Computed values

Compound & System & Method & Remark & Activation energy from the adsorbed state [eV] & E$_{TS}$ − E(separated reactants) [eV] & E$_a$,rev [eV] \\
\hline
In-adatom-stabilized clean InN(000$\bar{1}$)-(2×2) surface & reaction Ga(CH3)3(g) → Ga(CH3)2* + CH3* (dissociative adsorption; Ga(CH3)2 goes to the N rest atom and CH3 to the In adatom) at an adatom and the nearest rest atom (bare In and bare N), 1.30 nm² surface cell & rev-vdW-DF2//r²SCAN+rVV10 & r2SCAN+rVV10 missed its lab check on barriers & 0.01 & -1.80 & 1.04 \\